DFT results

According to DD-PBE0 on HSE06 geometries, the point defect La_Al in corundum (aluminium oxide) (defect charge +1, electron spin 1/2, point symmetry ~C1) has a total net spin on aluminum atoms of -0.02 electrons, a total net spin on lanthanum atoms of 0.03 electrons and a total net spin on oxygen atoms of 0.99 electrons.

At the PBEsol on HSE06 geometries level, the point defect As_N in AlN (aluminium nitride) (q = +2, S = 1, approx. Cs point group) shows a total net spin on aluminum atoms of 0.28 electrons, a total net spin on arsenic atoms of 0.84 electrons and a total net spin on nitrogen atoms of 0.88 electrons.